gaseous NiO, name: nickel monoxide by CCSD(T)//ωB97X-D3(BJ) => adiabatic ionization energy 9.19 eV
gaseous GaCl3(C2H4), name: trichloro(ethylene)gallium by r²SCAN-D4//ωB97X-D3(BJ) (remark: not checked against measurements; DFT may falsely share the charge between the ion's pieces) => adiabatic IE to a weakly bound cationic complex of fragments 9.69 eV
gaseous GaH2Cl, name: chlorodihydridogallium by CCSD(T)//ωB97X-D3(BJ) (remark: not checked against measurements) => adiabatic ionization energy 10.76 eV, vertical electron affinity 0.21 eV, adiabatic electron affinity E_ea 0.70 eV, anion vertical detachment energy 1.67 eV
gaseous MoCl5(NCO), name: pentachloro(isocyanato)molybdenum by ωB97M-V//ωB97X-D3(BJ) (remark: not checked against measurements; far from the other functionals) => adiabatic ionisation potential (AIP) for forming the rearranged cation 8.74 eV, vertical electron affinity 4.79 eV, adiabatic electron affinity E_ea 5.10 eV, anion vertical detachment energy 5.22 eV
gaseous AlH2(NH2), name: amidodihydridoaluminium by r²SCAN-D4//ωB97X-D3(BJ) (remark: not checked against measurements) => adiabatic ionization energy 9.29 eV
gaseous C6H11 (SMILES [CH]1CCCCC1) by ωB97M-V//ωB97X-D3(BJ) (remark: not checked against measurements) => adiabatic ionization energy 6.91 eV
gaseous W(CO)(NO), name: carbonyl(nitrosyl)tungsten by PBE0-D3(BJ)//ωB97X-D3(BJ) (remark: not checked against measurements; a ground state's spin is unsure) => adiabatic ionization energy 7.41 eV
gaseous Si(SiH3)F3, name: trifluoro(silyl)silane by r²SCAN-D4//ωB97X-D3(BJ) => adiabatic ionization energy 10.31 eV
gaseous HCO, name: formyl radical by r²SCAN-D4//ωB97X-D3(BJ) => adiabatic ionization energy 8.44 eV
gaseous CH3CFCH by ωB97M-V//ωB97X-D3(BJ) (remark: not checked against measurements) => adiabatic ionization energy 8.88 eV
gaseous ReO3Me, name: methyltrioxorhenium by CCSD(T)//ωB97X-D3(BJ) (remark: not checked against measurements) => adiabatic ionisation potential (AIP) for forming the rearranged cation 10.32 eV, vertical electron affinity 0.79 eV, adiabatic electron affinity E_ea 1.29 eV, anion vertical detachment energy 1.57 eV
gaseous CCl2BrI, name: bromodichloroiodomethane by CCSD(T)//ωB97X-D3(BJ) (remark: the ion is at best metastable) => adiabatic ionization energy 9.64 eV
gaseous MoOCl2(SMe2), name: dichloro(dimethyl sulfide)oxomolybdenum by ωB97M-V//ωB97X-D3(BJ) (remark: not checked against measurements; a ground state's spin is unsure) => adiabatic ionization energy 7.37 eV
gaseous Co(SiCl3)(CO)3, name: tricarbonyl(trichlorosilyl)cobalt by B2GP-PLYP-D3(BJ)//ωB97X-D3(BJ) (remark: not checked against measurements; the double hybrid and the other functionals disagree; spin-contaminated) => adiabatic ionization energy 8.92 eV, adiabatic electron affinity E_ea 1.87 eV, anion vertical detachment energy 2.84 eV
gaseous AlMe(iPr), name: isopropyl(methyl)aluminium by CCSD(T)//ωB97X-D3(BJ) => adiabatic ionization energy 6.07 eV
gaseous CClBr2I, name: dibromochloroiodomethane by ωB97M-V//ωB97X-D3(BJ) (remark: not checked against measurements; the ion is at best metastable) => adiabatic ionisation potential (AIP) for forming the rearranged cation 9.54 eV
gaseous GaF2(NH2), name: amidodifluorogallium by B2GP-PLYP-D3(BJ)//ωB97X-D3(BJ) (remark: not checked against measurements) => adiabatic ionization energy 10.27 eV, adiabatic electron affinity E_ea 0.92 eV, anion vertical detachment energy 2.05 eV
gaseous AsH2Cl, name: chloroarsine by PBE0-D3(BJ)//ωB97X-D3(BJ) (remark: not checked against measurements) => adiabatic ionization energy 9.76 eV, adiabatic electron affinity E_ea 0.89 eV, anion vertical detachment energy 2.34 eV
gaseous InCl(NEtMe), name: chloro(ethylmethylamido)indium by ωB97M-V//ωB97X-D3(BJ) (remark: not checked against measurements; the ion is at best metastable) => adiabatic ionisation potential (AIP) for forming the rearranged cation 7.01 eV
gaseous SeHEt, name: ethylhydridoselenium by B2GP-PLYP-D3(BJ)//ωB97X-D3(BJ) (remark: not checked against measurements) => adiabatic ionization energy 8.72 eV
gaseous ScF3, name: scandium trifluoride by PBE0-D3(BJ)//ωB97X-D3(BJ) => adiabatic ionization energy 12.82 eV
gaseous SF3, name: sulfur trifluoride by ωB97M-V//ωB97X-D3(BJ) => adiabatic ionization energy 8.27 eV, adiabatic electron affinity E_ea 2.94 eV
gaseous SbClI, name: chloroiodoantimony by ωB97M-V//ωB97X-D3(BJ) (remark: not checked against measurements) => adiabatic ionization energy 8.10 eV
gaseous Zn(OMe), name: methoxozinc by PBE0-D3(BJ)//ωB97X-D3(BJ) (remark: not checked against measurements; the ion is at best metastable) => adiabatic ionization energy 8.42 eV
gaseous ZrCl3Br, name: bromotrichlorozirconium by CCSD(T)//ωB97X-D3(BJ) (remark: not checked against measurements) => adiabatic ionization energy 10.89 eV, vertical electron affinity 1.06 eV, adiabatic electron affinity E_ea 1.63 eV, anion vertical detachment energy 2.18 eV
gaseous BMe2(NSi2H6), name: (disilylamino)dimethylborane by B2GP-PLYP-D3(BJ)//ωB97X-D3(BJ) (remark: not checked against measurements) => adiabatic ionization energy 8.91 eV
gaseous TeO2, name: tellurium dioxide by CCSD(T)//ωB97X-D3(BJ) (remark: not checked against measurements; spin-contaminated) => adiabatic ionization energy 10.92 eV
gaseous BiMe3, name: trimethylbismuth by B2GP-PLYP-D3(BJ)//ωB97X-D3(BJ) => adiabatic ionization energy 7.95 eV
gaseous P(CF3)3, name: tris(trifluoromethyl)phosphine by ωB97M-V//ωB97X-D3(BJ) (remark: not checked against measurements) => adiabatic ionization energy 10.74 eV, adiabatic electron affinity E_ea 0.65 eV, anion vertical detachment energy 2.84 eV
gaseous Ni(OH)(Me-amd), name: (N,N'-dimethylacetamidinato)(hydroxo)nickel by PBE0-D3(BJ)//ωB97X-D3(BJ) (remark: not checked against measurements; a ground state's spin is unsure) => adiabatic ionization energy 7.35 eV
gaseous PH2(tBu), name: (tert-butyl)phosphine by PBE0-D3(BJ)//ωB97X-D3(BJ) (remark: not checked against measurements) => adiabatic ionization energy 8.39 eV
gaseous IrFCl3, name: trichlorofluoroiridium by ωB97M-V//ωB97X-D3(BJ) (remark: not checked against measurements) => adiabatic ionization energy 10.03 eV, vertical electron affinity 4.49 eV, adiabatic electron affinity E_ea 4.70 eV, anion vertical detachment energy 4.86 eV